{"compound": "Rh8Si5Zn3", "space_group": "R3", "method": "r2SCAN", "K0 [GPa]": 206}
{"compound": "BaCeKO6Sb", "space_group": "F-43m", "method": "r2SCAN", "K0 [GPa]": 143}
{"compound": "SrIn2As2", "space_group": "P63/mmc", "method": "r2SCAN", "K0 [GPa]": 50}
{"compound": "Cl2Dy2P", "space_group": "P-3m1", "method": "r2SCAN", "K0 [GPa]": 25}
{"compound": "As2Ga4O11", "space_group": "P1", "method": "r2SCAN+D4", "K0 [GPa]": 49}
{"compound": "Be2PoTe", "space_group": "P-4m2", "method": "r2SCAN+rVV10", "K0 [GPa]": 57}
{"compound": "Hf2TiNbN4", "space_group": "R-3m", "method": "r2SCAN", "K0 [GPa]": 283}
{"compound": "CrMgN8Sc3Zr3", "space_group": "Pmmm", "method": "r2SCAN", "K0 [GPa]": 229}
{"compound": "titanium(III) oxyfluoride (TiOF)", "space_group": "P4/mmm", "method": "r2SCAN", "K0 [GPa]": 202}
{"compound": "Sb10SiZn11", "space_group": "P1", "method": "r2SCAN", "K0 [GPa]": 57}
{"compound": "In2PbS4", "space_group": "Pnma", "method": "r2SCAN", "K0 [GPa]": 63}
{"compound": "Cu6GeAs", "space_group": "Fm-3m", "method": "r2SCAN", "K0 [GPa]": 140}